DFT results

According to optPBE-vdW, CsKTi2O12I2 (space group C2, no. 5) (remark: doubtful: it includes the strain energy of another functional's geometry) has a mixing enthalpy with respect to P312 CsTiO6I and P312 KTiO6I of 10.92 meV atom⁻¹.